Within r2SCAN, Fe₂CaAsN in Cmcm is found to have a mean Bader basin volume (Ca) of 12.2 Å³, a mean Bader basin volume (Fe) of 12.1 Å³, a mean Bader basin volume (As) of 21.1 Å³ and a mean Bader basin volume (N) of 14.5 Å³.